DFT results

| Compound | Space group | Case | Functional | Remark | Result |
|---|---|---|---|---|---|
| MnCoPtNi | No. 47 | - | GGA-PBE | doubtful | DOS within ~0.2 eV of EF 1.231 states/eV per atom; spin polarization near the Fermi level -8.46 % |
| monoclinic ZnWO4 | - | applied [100]–[010] shear of +4.5% | mBJ | - | theoretical band-gap energy 3.8 eV |
| AlI3 | - | sheet, +2% biaxial strain in its plane | GGA-PBEsol | - | theoretical band-gap energy 2.5 eV |
| TiSe2 | - | 2D sheet, in the GeSe2 lattice | GGA-PBEsol | - | theoretical band-gap energy 0.0 eV |